Within r²SCAN+rVV10, polar orthorhombic (Pca21) Hf0.5Zr0.5O2 with Sr on 3.12% of the cation sites and compensating vacancies on 1.56% of the O sites ((111) film at -2% biaxial strain, one quasi-random Zr16Hf15SrO63 cell, single domain, axis 1 the long one and 3 along the polarization as counted from fluorite) (remark: not checked against measurements) is found to have an elastic stiffness constant C11 of 416 GPa, an elastic stiffness constant C22 of 386 GPa, an elastic stiffness constant C33 of 370 GPa, an elastic stiffness constant C23 of 127 GPa, an elastic stiffness constant C13 of 132 GPa and an elastic stiffness constant C12 of 169 GPa.

Within DFT-PBEsol, lanthanum- and titanium-doped Pca2_1 ZrO2 with the two dopants on 6.25% and 3.12% of the cation sites respectively and 1.56% of the O sites vacant for charge compensation (zero external stress, one Zr29La2TiO63 SQS supercell, one domain, index 1 for the long axis and 3 for the polar axis, pointing along P relative to fluorite) (remark: not checked against measurements) is found to have an elastic stiffness constant C11 of 310 GPa, an elastic stiffness constant C22 of 344 GPa, an elastic stiffness constant C33 of 337 GPa, an elastic stiffness constant C23 of 116 GPa, an elastic stiffness constant C13 of 100 GPa and an elastic stiffness constant C12 of 124 GPa.